First-principles data

We ran r²SCAN+U on monoclinic Ac5Mo2O12 (space group No. 12) and found that its total DOS at the Fermi energy calculated with SOC is 0.06 per eV per atom.
We ran r²SCAN+rVV10 on rhombohedral Hf2Zr3P2Te4 (space group No. 166) and found that its total DOS at the Fermi energy calculated with SOC is 0.26 per eV per atom.
When rhombohedral AgSbSe2 (silver antimony selenide) (space group No. 166) is calculated with DFT-r2SCAN, the total DOS at the Fermi energy calculated with SOC is 0.009 per eV per atom.
When Ta3Te4S2 (space group C2/m) is calculated with r²SCAN+rVV10, the total DOS at the Fermi energy calculated with SOC is 0.32 per eV per atom.